Computed values

Calculations on a freestanding 2.85-nm-thick (001)-oriented thin film of tantalum monophosphide (TaP) (I41md) (Ta-terminated upper face, dissimilar lower face, 20 atomic layers) with RPBE on rescaled r2SCAN geometries (remark: functionals differ widely on its moments) yield a max. site magnetic moment of 0.48 μ_B, a min. on-site moment μ_min (negative if antiparallel to μ_max) of -0.02 μ_B and a Σμ_i over all atoms in the 20-atom cell of 0.48 μ_B.

Calculations on an O atom (bonded to 4 In; 2.68 Å from the defect) at interstitial H (charge -1; as H on metal; nearest metals In at 1.7 Å, In at 2.0 Å, In at 3.1 Å, In at 3.5 Å and Ga at 3.7 Å) in amorphous multicomponent oxide with In, Ga and Zn cations in a mole ratio of 10:1:1 with r²SCAN (remark: not checked against measurements; a learned potential made the glass; usually not the lowest form at this charge; without the cell's charged background, about 0.2 eV higher per unit of positive charge; with the core hole its sign may differ) yield an initial-state O 1s core-level shift (CLS) from the mean O binding energy in the defect-free film of 0.22 eV and an O 1s binding energy shift in the initial-state approximation, relative to the same atom without the defect of -0.40 eV.

Calculations on the removal of one surface atom as CO2(g) on 4H polytype SiC(11-20), adsorbed O coverage 29.8 nm⁻² on the initially clean surface (surface area of 1.07 nm² per cell) with r2SCAN+rVV10 (remark: not checked against measurements; a rebuilt layer, which a real surface needn't reach; an upper bound) yield a removal energy of the most easily removed site found, with surface species providing any ligands of 0.03 eV.

Calculations on gaseous BCl2(dmp) (name: dichloro(3-dimethylaminopropyl)borane) with G0W0@ωB97X-D3(BJ)//ωB97X-D3(BJ) (remark: not checked against measurements) yield a binding energy of occupied level 25, counted from the highest, with levels of like energy grouped of 30.4 eV.

With r2SCAN+rVV10, we obtain for the reaction O-H* + BF3 → O-BF2* + HF (first ligand exchange) on hydroxylated α-Al2O3(0001), with 15.3 bridging OH per nm² (1.37 nm² cell) (remark: not checked against measurements) an E(pre-reaction complex) − E(surface) − E(gas-phase reactant) of -1.56 eV, an overall reaction energy ΔE (isolated reactants → isolated products) of -0.17 eV, a reaction energy from isolated reactants to adsorbed products (before desorption) of -0.96 eV and a gaseous product desorption energy of 0.79 eV.

Calculations on the Mn_Ga-Al_Ga associate in wurtzite gallium mononitride (P63mc) (charge -1, spin 5/2, about C1 symmetry, nucleus: Ga with 4 N at 1.91 to 1.96 Å, 3.19 Å from the atom with the most spin) with r2SCAN on HSE06 geometries (remark: the isotropic part lacks core polarization; in a test radical the isotropic part was over 25% off the all-electron value) yield a gallium-69 contact hyperfine constant of 10.6 MHz and a b(⁶⁹Ga) (axial hf term, A∥ = a + 2b) of 0.59 MHz.

With LC-ωPBE-D3(BJ)/SMD//B3LYP-D4, we obtain for aqueous hydrolysis of the silicon–nitrogen bond by H2O in silicon nitride modeled as the SiF3-N(SiH3)2 cluster (pure water, 6 explicit water molecules added, via the associative pathway) (remark: this method missed its lab check; the change with temperature is unreliable; the vibrations don't confirm a saddle; ωB97M-V's Si-N barriers are far below those from measured etch rates) a per-bond log10 TST rate (rate in s⁻¹) in water alone at T = 80 °C of 6.0 and a per-bond log10 TST rate (rate in s⁻¹) in water alone at T = 160 °C of 5.7.

With HSE06-D3(BJ) on r2SCAN+rVV10 geometries, we obtain for a bilayer of GaSe-type Ga2SSe (Se-Ga-Ga-S from the bottom) on GaS in AbbA AccA stacking (sites lettered from the bottom, anions in capitals, strained to a common lattice) (remark: not checked against measurements) a potential step ΔV (upper minus lower vacuum) of -233.0 mV.

With r2SCAN+rVV10, we obtain for the reaction O-AlEt2* + H2O → O-AlEt(OH)* + C2H6 (co-reactant's ligand exchange; following O-H* + AlEt3 → O-AlEt2* + C2H6; the grafted Al is bonded to two O of the surface) on hydroxylated m-ZrO2(-111) surface with 4.5 nm⁻² of bridging OH (in-plane supercell area of 1.33 nm²) (remark: this method missed its lab check on barriers; a higher saddle may lie on the way; a lower path may exist; other bonds change too; the barrier may be largely the molecule's release from another site) a transition-state energy relative to the adsorbed products of 2.61 eV.

With r2SCAN with HSE06 band edges, we obtain for W_Pb in antiferroelectric lead(II) zirconate (4h lattice site, first shell of 8 O atoms, mean neighbour separation 2.73 Å) a no-phonon line energy for hole trapping by the defect in charge state +2 of 2.31 eV, a Franck–Condon shift for hole capture at charge +2 of 1.07 eV, an average vibrational quantum for hole capture by a center of charge +2 of 59 meV, a classical NMP hole-capture barrier (initial charge state +2) of 0.36 eV and a PL FWHM (300 K, hole capture, initial charge +2) of 0.66 eV.

With r2SCAN with HSE06 band edges, we obtain for Nb on Li's site in ferroelectric LiTaO3 (R3c) (in the growth that favours it most, with chemical potentials relative to the elements of -0.27 eV for Nb and -1.76 eV for Li) (remark: an unsure finite-size correction; not checked against measurements) a formation energy at the VBM for charge state +4 of -14.87 eV and a formation energy (EF = Eg/2) of -3.99 eV.

Calculations on Be migration by the vacancy mechanism in RuAl (Pm-3m) (on Al's site, paired with a vacancy of Al) with r²SCAN (remark: in the lowest pair an atom of Ru has filled the Al vacancy and left its own site empty) yield a Bader charge of Be in the lowest-energy configuration of 1.49 e, a Be magnetic moment in the lowest-energy configuration of 0 μ_B, a relaxation volume in the lowest-energy state of -5.2 Å3, a closest Be-Ru contact in the lowest-energy structure of 2.45 Å and a closest Be-Al contact in the lowest-energy structure of 2.92 Å.

Calculations on the band of the antisymmetric C-H stretch of CH3 bonded to Hf (2 modes per cell) at the reacting site after the step O-H* + Hf(MeCp)2Me(OMe) → O-Hf(MeCp)2Me* + MeOH on (101) surface of α-cristobalite SiO2 with 4.9 Q³ silanols/nm² (in-plane cell area of 1.6 nm²) with r2SCAN+rVV10 (remark: not checked against measurements; the product may have lower forms) yield an absolute IR intensity A per cell (E-field perpendicular to the surface) of 9.3 km/mol.

With r2SCAN+rVV10, we obtain for a C atom (bonded to 3 H and C; one of 2 alike) of intact adsorbed iPrOH on clean (111) surface of aluminum (coverage = 0.91/nm2) an internuclear distance of the carbon-hydrogen bond of 1.09 Å, a bonded C–C distance of 1.51 Å and a z − z(top heavy atom of the adsorbate-free surface) of 4.3 Å.

Calculations on interstitial Na (Na_i) diffusion in Ti2CN (I41/amd) (chemically ordered alloy) with r²SCAN yield a Bader charge on Na at the saddle point of 0.74 e, a m_Na at the TS of 0 μ_B, a relaxation volume at the saddle point of 20.0 Å3, a nearest sodium-nitrogen distance at the transition state of 1.84 Å, a nearest sodium-carbon distance at the transition state of 2.00 Å and a nearest sodium-titanium distance at the transition state of 2.05 Å.

Calculations on the reaction SiH2(NHtBu)2 → SiH2(NHtBu)* + NHtBu* (dissociative adsorption) on uncovered TiN(100) surface (A = 1.16 nm² per surface cell) with r2SCAN+rVV10 (remark: its electronic state is in doubt) yield a ZPE(adsorbed state before reaction) − ZPE(separated reactants) of 0.06 eV and a change in the product's energy relative to the separated reactants on including ZPE of 0.01 eV.

Calculations on thermal ALD of MoSi2 on Mo/Si-terminated tetragonal MoSi2(110) from Mo(N(CH3)2)4, then SiH4, then H2 (doses: 10 Pa for 2 s then 100 Pa for 10 s then 100 Pa for 10 s, with 5 s purges) with a mean-field microkinetic model on optB88-vdW//rev-vdW-DF2 (worse than guessing on published processes) (remark: this model missed its lab check; growth from the precursor alone may be false; the model has no sink for the precursor's carbon, so any that stays limits growth; no growth of MoSi2, with solid Si3N4 favoured; that may be false, as this functional puts deposition too far uphill) yield a net growth per cycle of molybdenum at a deposition temperature of 100 °C of 0.00 atoms/nm² and a net growth per cycle of silicon at a deposition temperature of 100 °C of 0.00 atoms/nm².

With HSE06 on r2SCAN geometries, we obtain for a Zn atom (neighbours O at 1.92, 2.09 and 2.15 Å; H at 1.62 Å; nearest metal Ga at 2.85 Å; 1.62 Å from the defect) at an O vacancy holding one H (charge -1; as H on metal; the missing O was bonded to 3 In and 1 Zn; nearest metals In at 2.1 Å, Zn at 2.3 Å, In at 2.4 Å, In at 2.4 Å and In at 3.1 Å) in amorphous In-Ga-Zn oxide (In:Ga:Zn = 1:3:6) (remark: such values missed their lab check; a learned potential made the glass; it may ionize in a larger cell; metals trap two of the electrons, and in HSE06 such forms are almost never as stable as charge +1) a nuclear quadrupole coupling constant C_Q of ⁶⁷Zn of 43.9 MHz and a η (EFG) of 0.74.

Calculations on Bi replacing Au at the Σ7 (321)[-111] symmetrical tilt grain boundary in face-centred cubic Au (one Bi atom per 0.32 nm² of GB area, tension normal to the GB at 0 K, lateral lattice parameters fixed, 44-site bicrystal, minimum width 5.1 Å, GB spacing 12 Å, strain relative to the length of the clean bicrystal) with r²SCAN (remark: a rearranged structure's, as its atoms slid first) yield a most-stretched Au–Au bond length at peak stress of 4.13 Å, a radius of the biggest void at the stress peak, to the nearest nucleus of 2.3 Å and a largest in-plane relative displacement of adjacent atoms at the maximum stress of 0.4 Å.

With LDA, we obtain for a periodic stack of TiO2 and SiO2 (101) layers sharing one rutile lattice (stress-free stack of alternating 3- and 1-cation-plane slabs, P21/c, ideal rutile coordinate system, evaluated for one domain at 0 K and constant strain) (remark: the same calculation in r2SCAN+rVV10 missed its lab check; undoped rutile TiO2 comes out much too soft) an average static dielectric constant of 79.7, a static εr normal to the layers of 70.5, an a-axis static dielectric constant of 75.6, a static relative permittivity along the b axis of 92.5 and a static dielectric tensor component εcc of 70.9.

With r2SCAN-D4//ωB97X-D3(BJ), we obtain for the reactant complex of the gas-phase protolysis ZrCl4 + PH3 → Zr(PH2)Cl3 + HCl (singlet) (remark: not checked against measurements) a relative enthalpy at 298 K (vs. separated reactants) of -37.6 kJ mol⁻¹.

With ωB97M-V/SMD//B3LYP-D4, we obtain for the NbO(OH)2-NHNbO(OH)2 + H2O2 reaction (aq, Nb–N cleavage, O–O retained, cluster model of oxidized Nb nitride surface) (with 3 extra explicit water molecules and 1 M etchant, route where the new group first attaches to the metal) (remark: this method missed its lab check; includes the metal's uptake of water; the metal may hold too few waters; forms with a further bridge, which can be much lower, were left out) an electronic energy of the entrance-channel complex relative to the separated-reactant asymptote of -147.4 kJ mol⁻¹, an electronic energy of intermediate I1 (bond retained, non-aqua ligand newly attached to the metal) measured from the separated-reactant limit of -155.5 kJ mol⁻¹, an electronic energy of the second transition state (hydrogen transfer) with respect to the isolated reactants of -142.4 kJ mol⁻¹, a second-intermediate electronic energy (bond not yet cleaved, incoming non-water group coordinated to the metal, zero at infinitely separated reactants) of -159.2 kJ mol⁻¹ and an E_elec of the Nb–N cleavage/H-transfer transition state TS3 relative to the sum of the isolated reactant energies of -134.3 kJ mol⁻¹.

With optB86b-vdW on r2SCAN geometries, we obtain for vacancy-mediated migration of Pd in niobium disilicide (NbSi2) (P6222) (substitutional on the Nb site, paired with V_Nb) (remark: the same calculation in r2SCAN missed its lab check; an upper bound) an Ea for diffusion at constant cv of 4.39 eV.

Calculations on the aqueous cleavage of the Y-O bond of YF2(H2O)-OY(OH)2(H2O) (a cluster model of Y2O3) by HF2⁻ (3 further explicit waters, etchant at 1 mol/L, a path on which the metal first binds the new group) with ωB97M-V/C-PCM//B3LYP-D4 (remark: this method missed its lab check; includes the metal's uptake of water; the metal may hold too few waters; forms with a further bridge, which can be much lower, were left out) yield a ΔGPC relative to isolated reactants (T = 25 °C) of -186.4 kJ mol⁻¹.